Simulation summary

* monoclinic Bi2SbAs (Pm, #6): DFT (PBEsol) energy of mixing ΔE_mix (reference states: BiSb and BiAs, both in space group R3m) 25.56 meV atom⁻¹